crystal, space group, method, calculated energy gap [eV]
Li(O2)4, "R-3m, No. 166", r2SCAN+rVV10, 0.00